Calculated properties

| formula | case | method | remark | mean radius R1 of the first coordination shell of Bi [Å] | shortest bond length around Bi [Å] | longest bond length around Bi [Å] | Bi off-center displacement [Å] | spin magnetic moment per dopant atom [μB] | mean NN distance dNN of the replaced atom (undoped host) [Å] |
|---|---|---|---|---|---|---|---|---|---|
| 4H-SiC (P63mc) with Bi on 0.781% of the Si sites (3.8×10²⁰ cm⁻³) | periodic array of neutral dopants, site beside 4 C (quasi-cubic), at the undoped r2SCAN lattice, site symmetry 3m | r2SCAN | not checked against measurements; another form is close in energy, and other methods may prefer it | 2.194 | 2.190 | 2.207 | 0.02 | 0.75 | 1.885 |